Simulation summary

PBE+U run on FeNi₅O₈ [R3̄m, no. 166] finished: ΔHf = -1.2 eV/atom